hydroxylated α-cristobalite SiO2(101) with 4.9 single silanols per nm², reaction O-Zr(NEtMe)3* + O3 → O-Zr(NEtMe)2(NMeCHMe-OOOH)* (oxidant's insertion; following O-H* + Zr(NEtMe)4 → O-Zr(NEtMe)3* + HNEtMe; the grafted Zr is bonded to one O and one OH of the surface), A = 1.63 nm² per surface cell / transition-state theory on r²SCAN+rVV10 (remark: not checked against measurements; a higher saddle may lie on the way; a spin crossing wasn't calculated; an electron probably moves on adsorption; its electronic state is in doubt; one determinant describes ozone poorly; the surface has already gained unpaired spins) / common logarithm of the rate constant in s⁻¹ for the adsorbed reactant to cross the barrier at 100 °C 6.4 / common logarithm of the rate constant in s⁻¹ for the adsorbed reactant to cross the barrier at 200 °C 7.8 / common logarithm of the rate constant in s⁻¹ for the adsorbed reactant to cross the barrier at 300 °C 8.7 / common logarithm of the rate constant in s⁻¹ for the adsorbed reactant to cross the barrier at 400 °C 9.4